Relaxed structures from a DFT study of these cases:
- a 2-atom Sn cluster on monolayer 1T-PtSe2
- a single Sn adatom on monolayer 1T-PtSe2
- a 3-atom Sn cluster on monolayer 1T-PtSe2
- a 4-atom Sn cluster on monolayer 1T-PtSe2
- a 5-atom Sn cluster on monolayer 1T-PtSe2
- a 6-atom Sn cluster on monolayer 1T-PtSe2

They can include metastable forms and reference structures, such as a clean host or a free molecule. Learned potentials proposed many of the starting structures, and made any amorphous part.

A slab (Pt16Se32Sn), relaxed in r2SCAN+rVV10:
49
Lattice="14.7368 0 0 7.3684 12.7624 0 0 0 21.2" pbc="T T F"
Se 16.567 5.413 1.928
Se 14.814 8.449 1.927
Se 18.43 8.513 1.942
Se 3.693 2.071 2.028
Se 7.348 2.116 2.02
Se 11.044 2.131 1.998
Se 14.728 2.104 2.005
Se 5.533 5.331 1.967
Se 9.209 5.309 1.998
Se 12.891 5.316 1.998
Se 7.392 8.53 2.013
Se 11.027 8.513 2.006
Se 12.85 11.735 2.028
Se 16.596 11.697 1.964
Se 20.293 11.707 2.012
Se 9.224 11.706 2.075
Pt 5.51 3.206 3.328
Pt 9.203 3.186 3.33
Pt 12.891 3.191 3.323
Pt 16.582 3.222 3.262
Pt 7.367 6.384 3.312
Pt 11.05 6.378 3.323
Pt 14.739 6.382 3.317
Pt 18.426 6.399 3.285
Pt 12.924 9.56 3.261
Pt 16.597 9.567 3.284
Pt 20.259 9.569 3.313
Pt 14.742 12.74 3.326
Pt 18.423 12.76 3.311
Pt 3.701 0.009 3.425
Pt 9.194 9.564 3.376
Pt 22.09 12.752 3.374
Se 9.216 1.046 4.64
Se 3.649 4.283 4.615
Se 7.357 4.267 4.641
Se 14.749 4.261 4.625
Se 5.52 7.445 4.633
Se 12.907 7.453 4.624
Se 16.593 7.453 4.622
Se 14.745 10.591 4.614
Se 18.418 10.63 4.632
Se 5.578 1.093 4.74
Se 12.869 1.071 4.663
Se 11.053 4.254 4.65
Se 9.204 7.42 4.665
Se 7.351 10.627 4.701
Se 1.772 1.105 4.751
Se 11.054 10.554 4.752
Sn 10.72 12.577 6.467

A slab (Pt16Se32Sn), relaxed in r2SCAN+rVV10:
49
Lattice="14.7368 0 0 7.3684 12.7624 0 0 0 21.2" pbc="T T F"
Se 18.406 8.666 1.905
Se 16.688 11.622 1.918
Se 3.683 2.127 2.026
Se 7.344 2.139 2.009
Se 11.05 2.132 1.992
Se 14.75 2.14 2.012
Se 5.521 5.29 2.012
Se 9.212 5.318 2.005
Se 12.891 5.318 2.007
Se 16.584 5.298 2.017
Se 7.368 8.504 1.991
Se 11.051 8.504 2.006
Se 14.736 8.507 2.007
Se 9.224 11.703 2.009
Se 12.883 11.708 2.012
Se 20.247 11.692 1.968
Pt 9.208 3.188 3.324
Pt 12.891 3.189 3.328
Pt 7.363 6.381 3.323
Pt 11.052 6.381 3.333
Pt 14.74 6.382 3.329
Pt 18.422 6.426 3.271
Pt 9.206 9.568 3.326
Pt 12.897 9.572 3.329
Pt 16.581 9.575 3.324
Pt 20.257 9.584 3.3
Pt 14.774 12.742 3.277
Pt 22.083 12.75 3.324
Pt 11.051 12.753 3.35
Pt 18.427 12.754 3.302
Pt 5.524 3.187 3.365
Pt 16.572 3.191 3.357
Se 9.211 1.036 4.612
Se 12.883 1.055 4.643
Se 5.5 7.461 4.606
Se 16.599 7.452 4.628
Se 7.355 10.628 4.643
Se 14.75 10.647 4.634
Se 18.427 10.64 4.643
Se 1.871 1.075 4.709
Se 5.459 1.095 4.744
Se 11.051 4.248 4.652
Se 7.377 4.26 4.662
Se 14.725 4.261 4.666
Se 9.204 7.446 4.651
Se 12.899 7.447 4.656
Se 11.051 10.621 4.663
Se 3.684 4.163 4.762
Sn 3.627 2.086 6.598

A slab (Pt16Se32Sn), relaxed in r2SCAN+rVV10:
49
Lattice="14.7368 0 0 7.3684 12.7624 0 0 0 21.2" pbc="T T F"
Se 16.592 5.366 1.923
Se 14.785 8.495 1.923
Se 18.428 8.512 1.936
Se 3.689 2.073 2.042
Se 7.345 2.114 2.029
Se 11.045 2.129 2
Se 14.735 2.103 2.01
Se 5.542 5.331 1.967
Se 9.209 5.31 2
Se 12.887 5.314 1.978
Se 7.388 8.517 2.004
Se 11.03 8.519 2.01
Se 12.85 11.73 2.042
Se 16.599 11.705 1.966
Se 20.28 11.711 2.004
Se 9.223 11.706 2.075
Pt 11.054 -0.001 3.318
Pt 5.51 3.203 3.338
Pt 9.203 3.186 3.33
Pt 12.893 3.193 3.318
Pt 16.585 3.221 3.284
Pt 7.369 6.382 3.318
Pt 11.054 6.378 3.318
Pt 14.748 6.388 3.272
Pt 18.427 6.395 3.278
Pt 12.924 9.562 3.283
Pt 16.594 9.57 3.278
Pt 20.261 9.57 3.304
Pt 14.739 12.742 3.337
Pt 3.701 0.009 3.433
Pt 9.187 9.56 3.372
Pt 22.083 12.747 3.371
Se 9.217 1.05 4.648
Se 3.66 4.292 4.628
Se 7.36 4.266 4.648
Se 11.054 4.255 4.645
Se 14.748 4.278 4.611
Se 5.515 7.446 4.628
Se 12.921 7.442 4.611
Se 16.585 7.449 4.6
Se 14.758 10.596 4.628
Se 18.417 10.625 4.628
Se 12.869 1.075 4.665
Se 9.207 7.417 4.665
Se 7.348 10.624 4.698
Se 1.763 1.103 4.753
Se 5.575 1.092 4.759
Se 11.047 10.546 4.753
Sn 10.741 12.584 6.477

A slab (Pt16Se32Sn), relaxed in r2SCAN+rVV10:
49
Lattice="14.7368 0 0 7.3684 12.7624 0 0 0 21.2" pbc="T T F"
Se 11.138 2.079 1.927
Se 14.669 2.088 1.938
Se 20.264 11.795 1.928
Se 3.7 2.136 2.011
Se 7.354 2.139 2.013
Se 5.525 5.317 2.028
Se 9.192 5.325 2.013
Se 12.894 5.324 1.995
Se 16.594 5.326 2.011
Se 7.365 8.488 2.013
Se 11.055 8.509 2.006
Se 14.734 8.51 2.005
Se 18.424 8.491 2.012
Se 9.216 11.695 1.995
Se 12.895 11.695 2.005
Se 16.576 11.697 1.995
Pt 3.683 -0.001 3.327
Pt 7.372 0 3.326
Pt 11.061 0.004 3.303
Pt 14.732 0.004 3.304
Pt 9.247 3.169 3.29
Pt 12.896 3.184 3.304
Pt 16.545 3.171 3.295
Pt 11.052 6.379 3.327
Pt 14.735 6.38 3.327
Pt 9.208 9.573 3.327
Pt 12.894 9.571 3.333
Pt 16.581 9.575 3.326
Pt 20.263 9.614 3.29
Pt 5.525 3.184 3.358
Pt 7.37 6.382 3.362
Pt 18.415 6.383 3.358
Se 1.825 1.063 4.632
Se 9.231 1.065 4.628
Se 12.897 1.065 4.638
Se 11.06 4.235 4.627
Se 14.728 4.24 4.632
Se 7.356 10.651 4.627
Se 18.432 10.652 4.628
Se 5.528 1.048 4.664
Se 3.728 4.28 4.731
Se 7.312 4.283 4.744
Se 5.523 7.382 4.743
Se 12.894 7.44 4.654
Se 9.221 7.451 4.664
Se 16.567 7.454 4.663
Se 11.048 10.637 4.654
Se 14.741 10.638 4.654
Sn 5.513 5.311 6.611

A slab (Pt16Se32Sn), relaxed in PBEsol:
49
Lattice="14.8016 0 0 7.4008 12.8186 0 0 0 21.2933" pbc="T T F"
Se 11.1 2.142 2.041
Se 9.255 5.338 2.041
Se 12.947 5.338 2.042
Se 5.554 5.37 2.008
Se 16.648 5.367 2.011
Se 7.376 8.529 2.011
Se 14.822 8.53 2.011
Se 18.507 8.549 1.975
Se 16.678 11.739 2.009
Se 20.326 11.738 2.011
Se 3.698 2.093 2.088
Se 7.386 2.128 2.056
Se 14.818 2.13 2.06
Se 11.104 8.563 2.06
Se 9.29 11.773 2.088
Se 12.913 11.77 2.088
Pt 5.54 3.231 3.339
Pt 9.248 3.203 3.341
Pt 12.953 3.203 3.34
Pt 16.662 3.231 3.345
Pt 7.397 6.411 3.323
Pt 11.101 6.411 3.34
Pt 14.805 6.411 3.322
Pt 18.502 6.426 3.306
Pt 9.223 9.61 3.339
Pt 12.979 9.609 3.346
Pt 16.665 9.606 3.306
Pt 20.34 9.607 3.314
Pt 14.819 12.797 3.34
Pt 18.502 12.815 3.323
Pt 22.185 12.797 3.339
Pt 3.701 0.001 3.439
Se 9.263 1.056 4.626
Se 12.939 1.058 4.626
Se 3.702 4.309 4.633
Se 7.397 4.29 4.625
Se 11.101 4.273 4.631
Se 14.801 4.291 4.628
Se 5.542 7.48 4.612
Se 9.236 7.472 4.626
Se 12.967 7.468 4.628
Se 16.66 7.482 4.612
Se 7.374 10.666 4.635
Se 14.833 10.666 4.634
Se 18.5 10.673 4.612
Se 1.789 1.102 4.733
Se 5.616 1.106 4.733
Se 11.1 10.612 4.732
Sn 3.711 0.004 6.412

A slab (Pt16Se32Sn), relaxed in rev-vdW-DF2:
49
Lattice="14.8747 0 0 7.4374 12.8819 0 0 0 21.3984" pbc="T T F"
Se 7.423 2.139 2.047
Se 14.889 2.138 2.045
Se 11.157 2.152 2.028
Se 5.583 5.395 1.994
Se 9.302 5.366 2.028
Se 13.012 5.365 2.028
Se 16.729 5.403 1.991
Se 7.415 8.568 1.993
Se 11.156 8.604 2.045
Se 14.903 8.566 1.991
Se 18.59 8.586 1.959
Se 16.76 11.799 1.995
Se 20.425 11.8 1.993
Se 3.72 2.102 2.074
Se 9.334 11.83 2.074
Se 12.977 11.832 2.075
Pt 7.434 6.442 3.342
Pt 14.879 6.443 3.341
Pt 18.594 6.455 3.322
Pt 16.747 9.655 3.322
Pt 20.44 9.654 3.318
Pt 18.593 12.878 3.342
Pt 5.568 3.247 3.36
Pt 9.296 3.22 3.357
Pt 13.017 3.221 3.358
Pt 16.745 3.25 3.356
Pt 11.157 6.443 3.358
Pt 9.267 9.657 3.36
Pt 13.046 9.656 3.356
Pt 14.893 12.86 3.361
Pt 22.293 12.858 3.36
Pt 11.153 12.88 3.455
Se 9.31 1.065 4.677
Se 13.002 1.064 4.676
Se 3.718 4.33 4.683
Se 7.436 4.31 4.676
Se 11.156 4.294 4.684
Se 14.879 4.311 4.675
Se 5.568 7.522 4.657
Se 9.282 7.507 4.676
Se 13.033 7.509 4.675
Se 16.745 7.521 4.658
Se 7.405 10.716 4.684
Se 14.905 10.716 4.684
Se 18.595 10.723 4.657
Se 1.794 1.109 4.78
Se 5.634 1.106 4.775
Se 11.154 10.661 4.78
Sn 11.146 12.874 6.511

A slab (Pt16Se32Sn2, net moment 2 μB), relaxed in r2SCAN+rVV10:
50
Lattice="14.7368 0 0 7.3684 12.7624 0 0 0 21.2" pbc="T T F"
Se 18.402 8.595 1.928
Se 16.642 11.641 1.931
Se 20.232 11.681 1.938
Se 3.682 2.127 2.044
Se 7.347 2.139 2.01
Se 11.054 2.133 1.988
Se 14.759 2.137 2.021
Se 5.525 5.293 2.01
Se 9.214 5.32 2
Se 12.894 5.318 2.007
Se 16.577 5.294 2.02
Se 7.374 8.506 1.987
Se 11.053 8.507 2.007
Se 14.729 8.503 2.007
Se 9.229 11.713 2.02
Se 12.874 11.708 2.018
Pt 9.212 3.189 3.321
Pt 12.894 3.188 3.328
Pt 7.368 6.383 3.32
Pt 11.053 6.381 3.332
Pt 14.737 6.38 3.335
Pt 18.422 6.413 3.283
Pt 9.207 9.572 3.326
Pt 12.894 9.572 3.335
Pt 16.576 9.57 3.321
Pt 20.257 9.579 3.29
Pt 14.765 12.748 3.284
Pt 18.425 12.754 3.29
Pt 22.086 12.751 3.306
Pt 5.531 3.194 3.367
Pt 16.577 3.191 3.375
Pt 11.052 12.759 3.372
Se 9.218 1.044 4.617
Se 12.884 1.048 4.632
Se 9.205 7.447 4.649
Se 5.512 7.461 4.616
Se 16.593 7.451 4.638
Se 7.35 10.633 4.632
Se 14.749 10.644 4.639
Se 18.426 10.638 4.626
Se 1.837 1.06 4.717
Se 5.526 1.067 4.712
Se 11.052 4.248 4.65
Se 3.688 4.254 4.715
Se 7.384 4.263 4.663
Se 14.723 4.258 4.674
Se 12.897 7.446 4.659
Se 11.049 10.621 4.672
Sn 3.759 2.151 6.626
Sn 4.112 2.195 9.369

A slab (Pt16Se32Sn2, net moment 0.5 μB), relaxed in r2SCAN+rVV10:
50
Lattice="14.7368 0 0 7.3684 12.7624 0 0 0 21.2" pbc="T T F"
Se 3.655 2.108 1.96
Se 7.35 2.111 1.975
Se 11.079 2.132 2.017
Se 14.755 2.112 1.982
Se 5.505 5.309 1.975
Se 9.21 5.319 1.975
Se 12.903 5.315 2.011
Se 16.58 5.321 1.996
Se 7.388 8.531 2.019
Se 11.054 8.518 2.013
Se 14.74 8.51 2.01
Se 18.427 8.511 2.011
Se 9.207 11.719 1.985
Se 12.898 11.697 1.999
Se 16.584 11.703 2.012
Se 20.265 11.701 2.006
Pt 0.003 0.002 3.325
Pt 3.682 -0.001 3.317
Pt 7.366 0 3.33
Pt 11.06 0.003 3.337
Pt 1.841 3.188 3.315
Pt 5.491 3.17 3.296
Pt 9.202 3.181 3.304
Pt 12.931 3.184 3.338
Pt 3.683 6.379 3.328
Pt 7.356 6.381 3.305
Pt 11.057 6.385 3.317
Pt 14.743 6.383 3.334
Pt 5.532 9.578 3.337
Pt 9.223 9.607 3.342
Pt 12.9 9.576 3.336
Pt 16.584 9.574 3.335
Se 1.846 1.066 4.648
Se 5.514 1.066 4.644
Se 3.68 4.243 4.642
Se 7.354 4.246 4.605
Se 9.205 1.071 4.654
Se 12.912 1.059 4.662
Se 10.991 4.269 4.673
Se 14.758 4.254 4.659
Se 5.529 7.437 4.653
Se 9.194 7.383 4.677
Se 12.894 7.443 4.658
Se 16.585 7.446 4.659
Se 14.742 10.639 4.661
Se 18.424 10.637 4.662
Se 7.371 10.653 4.663
Se 11.064 10.653 4.663
Sn 10.054 5.798 6.885
Sn 7.589 4.344 7.243

A slab (Pt16Se32Sn2, net moment 0.5 μB), relaxed in r2SCAN+rVV10:
50
Lattice="14.7368 0 0 7.3684 12.7624 0 0 0 21.2" pbc="T T F"
Se 3.688 2.146 1.984
Se 7.367 2.128 2.007
Se 11.047 2.133 2.013
Se 14.733 2.126 1.998
Se 5.507 5.3 1.979
Se 9.183 5.323 2.018
Se 12.913 5.303 1.975
Se 16.608 5.299 1.958
Se 7.361 8.506 2.012
Se 11.053 8.509 1.978
Se 14.757 8.5 1.976
Se 18.421 8.513 1.995
Se 9.209 11.707 2.013
Se 12.876 11.719 2.019
Se 16.573 11.702 2.011
Se 20.26 11.702 2.01
Pt 3.672 0.034 3.342
Pt 7.363 0.006 3.337
Pt 11.048 0.003 3.335
Pt 14.732 0.005 3.335
Pt 1.845 3.19 3.315
Pt 5.523 3.192 3.325
Pt 9.202 3.194 3.339
Pt 12.898 3.191 3.33
Pt 3.686 6.379 3.312
Pt 7.33 6.375 3.337
Pt 11.062 6.371 3.305
Pt 14.771 6.361 3.297
Pt 9.205 9.574 3.319
Pt 12.907 9.571 3.309
Pt 16.58 9.57 3.328
Pt 20.256 9.574 3.333
Se 3.68 4.258 4.646
Se 14.75 4.256 4.643
Se 12.909 7.436 4.608
Se 16.585 7.434 4.641
Se 1.831 1.082 4.661
Se 5.524 1.081 4.663
Se 9.207 1.065 4.663
Se 12.891 1.067 4.661
Se 7.35 4.251 4.662
Se 11.058 4.262 4.655
Se 5.505 7.445 4.658
Se 9.27 7.457 4.676
Se 7.368 10.635 4.659
Se 11.071 10.574 4.679
Se 14.736 10.629 4.654
Se 18.415 10.637 4.659
Sn 10.195 8.998 6.881
Sn 12.635 7.495 7.243

A slab (Pt16Se32Sn2, net moment 2 μB), relaxed in r2SCAN+rVV10:
50
Lattice="14.7368 0 0 7.3684 12.7624 0 0 0 21.2" pbc="T T F"
Se 3.717 2.109 1.928
Se 7.336 2.11 1.926
Se 12.893 11.744 1.92
Se 11.075 2.142 2.022
Se 14.717 2.14 2.021
Se 5.527 5.332 1.988
Se 9.234 5.331 2.024
Se 16.554 5.331 2.024
Se 7.367 8.508 2.007
Se 11.054 8.482 2.021
Se 14.735 8.478 2.023
Se 18.423 8.508 2.006
Se 9.199 11.692 1.986
Se 16.59 11.692 1.985
Se 20.264 11.697 2.006
Se 12.896 5.319 2.058
Pt 0.002 -0.001 3.328
Pt 3.688 0.002 3.28
Pt 7.363 0.003 3.278
Pt 11.051 -0.001 3.326
Pt 1.864 3.178 3.301
Pt 5.526 3.185 3.281
Pt 9.19 3.178 3.3
Pt 3.685 6.38 3.329
Pt 7.368 6.38 3.33
Pt 5.526 9.571 3.333
Pt 9.211 9.573 3.328
Pt 12.895 9.597 3.293
Pt 16.578 9.573 3.326
Pt 12.895 3.185 3.38
Pt 11.049 6.384 3.382
Pt 14.74 6.383 3.388
Se 1.864 1.061 4.628
Se 5.527 1.063 4.601
Se 9.188 1.061 4.625
Se 3.697 4.236 4.628
Se 7.356 4.235 4.627
Se 11.064 10.655 4.624
Se 14.726 10.656 4.622
Se 12.894 1.043 4.674
Se 11.045 4.249 4.717
Se 14.742 4.248 4.723
Se 5.526 7.44 4.654
Se 9.195 7.455 4.675
Se 12.893 7.46 4.722
Se 16.597 7.456 4.676
Se 7.373 10.637 4.653
Se 18.415 10.638 4.651
Sn 12.913 5.281 6.653
Sn 12.981 5.003 9.408

A slab (Pt16Se32Sn2, net moment 0.5 μB), relaxed in PBEsol:
50
Lattice="14.8016 0 0 7.4008 12.8186 0 0 0 21.2933" pbc="T T F"
Se 3.669 2.119 2.009
Se 7.373 2.12 2.017
Se 14.821 2.122 2.033
Se 5.522 5.326 2.019
Se 9.249 5.34 1.999
Se 16.653 5.345 2.047
Se 12.955 11.75 2.046
Se 9.248 11.774 2.032
Se 11.136 2.139 2.06
Se 12.968 5.334 2.052
Se 14.804 8.547 2.06
Se 18.507 8.548 2.061
Se 7.419 8.573 2.06
Se 11.103 8.563 2.051
Se 16.656 11.754 2.06
Se 20.355 11.751 2.056
Pt 0.004 0.002 3.345
Pt 3.698 0 3.335
Pt 7.397 0.001 3.347
Pt 1.849 3.203 3.336
Pt 5.516 3.185 3.318
Pt 9.242 3.194 3.304
Pt 3.699 6.406 3.348
Pt 7.387 6.406 3.306
Pt 11.106 6.412 3.313
Pt 11.109 0.003 3.354
Pt 12.988 3.199 3.358
Pt 14.808 6.41 3.354
Pt 5.557 9.619 3.355
Pt 9.264 9.648 3.357
Pt 12.955 9.619 3.353
Pt 16.656 9.617 3.354
Se 1.855 1.071 4.638
Se 5.539 1.07 4.633
Se 9.244 1.082 4.635
Se 3.696 4.262 4.633
Se 7.398 4.271 4.587
Se 11.039 4.287 4.64
Se 9.233 7.416 4.639
Se 5.559 7.465 4.636
Se 12.94 7.471 4.641
Se 11.112 10.701 4.649
Se 14.805 10.687 4.649
Se 12.968 1.063 4.651
Se 14.823 4.273 4.65
Se 16.657 7.479 4.65
Se 7.405 10.698 4.651
Se 18.505 10.684 4.651
Sn 10.157 5.863 6.823
Sn 7.701 4.426 7.208

A slab (Pt16Se32Sn2, net moment 0.5 μB), relaxed in rev-vdW-DF2:
50
Lattice="14.8747 0 0 7.4374 12.8819 0 0 0 21.3984" pbc="T T F"
Se 3.686 2.129 1.988
Se 7.414 2.131 2.004
Se 14.894 2.131 2.011
Se 11.187 2.151 2.047
Se 5.553 5.356 2.005
Se 9.297 5.367 2
Se 13.028 5.362 2.04
Se 16.736 5.372 2.028
Se 7.456 8.611 2.048
Se 11.157 8.601 2.039
Se 14.878 8.59 2.042
Se 18.599 8.59 2.044
Se 9.293 11.833 2.011
Se 13.02 11.808 2.027
Se 16.739 11.813 2.044
Se 20.455 11.809 2.037
Pt 3.716 0 3.346
Pt 1.858 3.219 3.347
Pt 5.542 3.2 3.33
Pt 9.289 3.21 3.332
Pt 7.425 6.44 3.333
Pt 11.161 6.444 3.342
Pt 0.003 0.002 3.357
Pt 7.434 0 3.363
Pt 11.164 0.002 3.37
Pt 13.053 3.213 3.37
Pt 3.717 6.438 3.363
Pt 14.882 6.442 3.367
Pt 5.584 9.667 3.37
Pt 9.309 9.697 3.371
Pt 13.019 9.667 3.367
Pt 16.738 9.664 3.369
Se 7.428 4.288 4.639
Se 1.863 1.076 4.681
Se 5.564 1.074 4.676
Se 9.291 1.082 4.687
Se 13.033 1.068 4.696
Se 3.712 4.282 4.677
Se 11.099 4.306 4.7
Se 14.896 4.294 4.694
Se 5.582 7.505 4.688
Se 9.279 7.458 4.7
Se 13.011 7.512 4.69
Se 16.739 7.516 4.696
Se 14.879 10.739 4.696
Se 18.597 10.737 4.697
Se 7.441 10.753 4.696
Se 11.166 10.754 4.693
Sn 10.193 5.883 6.937
Sn 7.692 4.422 7.301

A slab (Pt16Se32Sn2, net moment 2 μB), relaxed in PBEsol:
50
Lattice="14.8016 0 0 7.4008 12.8186 0 0 0 21.2933" pbc="T T F"
Se 3.737 2.117 1.98
Se 7.363 2.116 1.979
Se 5.551 5.352 2.034
Se 7.401 8.545 2.047
Se 18.502 8.545 2.047
Se 9.242 11.744 2.033
Se 16.661 11.745 2.031
Se 20.353 11.75 2.047
Se 12.951 11.797 1.974
Se 11.119 2.151 2.065
Se 14.783 2.151 2.065
Se 9.274 5.35 2.067
Se 12.952 5.342 2.094
Se 16.629 5.35 2.067
Se 11.105 8.521 2.065
Se 14.798 8.521 2.064
Pt 0.001 -0.001 3.341
Pt 3.705 0.002 3.302
Pt 7.396 0.002 3.302
Pt 11.1 -0.001 3.34
Pt 1.873 3.191 3.318
Pt 5.551 3.2 3.305
Pt 9.228 3.191 3.317
Pt 3.701 6.408 3.342
Pt 7.4 6.408 3.342
Pt 5.551 9.614 3.342
Pt 9.252 9.614 3.341
Pt 12.951 9.64 3.311
Pt 16.651 9.615 3.34
Pt 12.951 3.201 3.391
Pt 11.099 6.411 3.394
Pt 14.804 6.412 3.394
Se 1.87 1.065 4.614
Se 5.551 1.067 4.597
Se 9.232 1.065 4.613
Se 3.712 4.257 4.615
Se 7.389 4.257 4.615
Se 5.551 7.475 4.635
Se 7.404 10.683 4.634
Se 11.111 10.7 4.612
Se 14.792 10.7 4.611
Se 18.499 10.684 4.634
Se 12.951 1.049 4.655
Se 11.1 4.271 4.701
Se 14.803 4.271 4.7
Se 9.235 7.487 4.656
Se 12.951 7.485 4.701
Se 16.668 7.488 4.655
Sn 12.957 5.307 6.615
Sn 13.052 5.043 9.369

A slab (Pt16Se32Sn2, net moment 2 μB), relaxed in rev-vdW-DF2:
50
Lattice="14.8747 0 0 7.4374 12.8819 0 0 0 21.3984" pbc="T T F"
Se 13.014 11.854 1.949
Se 3.751 2.129 1.957
Se 7.404 2.13 1.955
Se 5.579 5.381 2.018
Se 7.436 8.588 2.037
Se 18.595 8.588 2.036
Se 9.285 11.801 2.016
Se 16.746 11.801 2.015
Se 20.453 11.806 2.036
Se 11.179 2.162 2.052
Se 14.854 2.16 2.051
Se 9.321 5.38 2.054
Se 13.017 5.369 2.089
Se 16.709 5.381 2.054
Se 11.157 8.562 2.051
Se 14.873 8.557 2.053
Pt 3.723 0.002 3.311
Pt 7.432 0.003 3.309
Pt 1.881 3.208 3.332
Pt 5.578 3.215 3.312
Pt 9.276 3.208 3.33
Pt 13.015 9.686 3.324
Pt 0.002 -0.001 3.359
Pt 11.155 -0.001 3.358
Pt 13.016 3.214 3.411
Pt 3.72 6.44 3.36
Pt 7.437 6.44 3.361
Pt 11.153 6.444 3.414
Pt 14.878 6.443 3.42
Pt 5.578 9.661 3.364
Pt 9.297 9.662 3.359
Pt 16.733 9.662 3.357
Se 5.578 1.073 4.633
Se 1.881 1.071 4.66
Se 9.274 1.071 4.657
Se 13.015 1.053 4.706
Se 3.732 4.275 4.66
Se 7.425 4.275 4.659
Se 11.148 4.289 4.75
Se 5.578 7.509 4.686
Se 9.281 7.524 4.708
Se 16.753 7.526 4.709
Se 7.442 10.737 4.685
Se 18.588 10.737 4.684
Se 11.168 10.754 4.656
Se 14.864 10.755 4.654
Se 14.88 4.287 4.757
Se 13.014 7.529 4.755
Sn 13.034 5.331 6.704
Sn 13.102 5.05 9.485

A slab (Pt16Se32Sn3), relaxed in r2SCAN+rVV10:
51
Lattice="14.7368 0 0 7.3684 12.7624 0 0 0 21.2" pbc="T T F"
Se 14.735 2.203 1.94
Se 9.273 11.655 1.938
Se 20.197 11.663 1.948
Se 3.698 2.14 1.997
Se 7.372 2.131 2.031
Se 11.039 2.131 2.015
Se 5.53 5.317 2.03
Se 9.209 5.314 2.037
Se 12.893 5.341 2.005
Se 16.576 5.334 2.005
Se 7.37 8.498 2.013
Se 11.066 8.5 2.01
Se 14.733 8.507 1.987
Se 18.404 8.498 2.002
Se 12.917 11.682 1.999
Se 16.569 11.693 2.01
Pt 0.002 0 3.181
Pt 12.893 3.216 3.321
Pt 16.579 3.215 3.318
Pt 14.736 6.395 3.333
Pt 18.418 6.383 3.344
Pt 9.231 9.561 3.33
Pt 12.906 9.563 3.334
Pt 16.567 9.564 3.328
Pt 20.24 9.559 3.322
Pt 18.402 12.749 3.332
Pt 11.076 12.752 3.304
Pt 14.737 12.759 3.345
Pt 5.528 3.191 3.354
Pt 9.211 3.191 3.363
Pt 7.369 6.382 3.358
Pt 11.053 6.382 3.353
Se 1.795 1.025 4.555
Se 12.957 1.035 4.579
Se 7.361 10.701 4.578
Se 5.518 1.056 4.669
Se 9.213 1.057 4.68
Se 3.678 4.253 4.671
Se 7.366 4.256 4.687
Se 11.063 4.253 4.681
Se 14.736 4.254 4.66
Se 12.9 7.446 4.671
Se 16.574 7.448 4.665
Se 5.522 7.451 4.674
Se 9.212 7.452 4.684
Se 11.054 10.645 4.66
Se 14.738 10.629 4.665
Se 18.417 10.629 4.661
Sn 1.589 0.803 7.194
Sn 13.312 0.94 7.214
Sn 7.344 11.033 7.21

A slab (Pt16Se32Sn3), relaxed in r2SCAN+rVV10:
51
Lattice="14.7368 0 0 7.3684 12.7624 0 0 0 21.2" pbc="T T F"
Se 5.508 5.302 1.944
Se 9.09 5.263 1.92
Se 11.051 2.123 2.004
Se 14.734 2.111 2.007
Se 3.667 2.154 1.962
Se 7.363 2.161 1.957
Se 12.916 5.317 2.013
Se 16.573 5.316 1.997
Se 7.385 8.514 2.019
Se 11.078 8.514 1.995
Se 14.756 8.477 2.031
Se 18.431 8.509 2.001
Se 9.203 11.692 2.013
Se 12.89 11.721 1.995
Se 16.566 11.691 2.022
Se 20.263 11.698 2.018
Pt 3.678 0.038 3.311
Pt 7.355 0.044 3.319
Pt 11.047 -0.001 3.337
Pt 5.517 3.196 3.292
Pt 9.197 3.194 3.308
Pt 12.895 3.182 3.33
Pt 16.573 3.189 3.324
Pt 3.687 6.377 3.309
Pt 7.331 6.36 3.306
Pt 11.043 6.353 3.251
Pt 16.602 9.549 3.347
Pt 5.533 9.569 3.339
Pt 9.219 9.565 3.349
Pt 12.92 9.589 3.32
Pt 7.366 12.759 3.345
Pt 14.755 6.357 3.369
Se 5.512 1.095 4.638
Se 7.346 4.245 4.631
Se 3.687 4.255 4.633
Se 11.037 4.269 4.617
Se 9.254 7.427 4.634
Se 11.086 10.637 4.631
Se 1.844 1.075 4.658
Se 9.205 1.081 4.651
Se 12.889 1.058 4.664
Se 14.737 4.23 4.672
Se 5.518 7.433 4.651
Se 16.592 7.431 4.69
Se 7.37 10.631 4.677
Se 14.759 10.622 4.678
Se 18.431 10.633 4.665
Se 12.959 7.532 4.787
Sn 11.108 7.496 6.863
Sn 14.181 9.046 6.9
Sn 11.499 10.326 7.304

A slab (Pt16Se32Sn3), relaxed in r2SCAN+rVV10:
51
Lattice="14.7368 0 0 7.3684 12.7624 0 0 0 21.2" pbc="T T F"
Se 3.711 2.083 1.946
Se 7.345 2.127 1.916
Se 11.077 2.14 2.018
Se 14.718 2.14 2.036
Se 5.53 5.32 1.964
Se 9.215 5.316 1.998
Se 12.89 5.327 2.046
Se 16.576 5.307 2.006
Se 7.365 8.519 2.008
Se 11.046 8.495 2.023
Se 14.742 8.492 2.01
Se 18.422 8.517 2.007
Se 9.198 11.696 2.017
Se 12.889 11.728 1.961
Se 16.589 11.695 1.993
Se 20.267 11.703 2.018
Pt 7.366 0.018 3.274
Pt 11.053 0.005 3.332
Pt 14.735 0.006 3.349
Pt 1.872 3.174 3.303
Pt 5.527 3.184 3.273
Pt 9.187 3.181 3.281
Pt 3.691 6.377 3.312
Pt 7.364 6.377 3.311
Pt 14.762 6.382 3.349
Pt 9.205 9.573 3.342
Pt 12.893 9.574 3.317
Pt 16.58 9.575 3.333
Pt 20.263 9.575 3.339
Pt 11.055 12.758 3.318
Pt 12.889 3.201 3.38
Pt 11.028 6.383 3.361
Se 5.536 1.075 4.613
Se 9.19 1.07 4.62
Se 3.707 4.238 4.618
Se 7.353 4.239 4.612
Se 5.528 7.435 4.641
Se 14.718 10.649 4.63
Se 1.863 1.064 4.651
Se 12.888 1.063 4.68
Se 11.01 4.259 4.684
Se 14.753 4.267 4.705
Se 9.183 7.444 4.667
Se 12.93 7.416 4.717
Se 16.599 7.448 4.669
Se 7.367 10.639 4.668
Se 11.065 10.633 4.654
Se 18.417 10.642 4.658
Sn 13.054 5.406 6.814
Sn 13.995 8.438 7.101
Sn 13.935 6.543 9.15
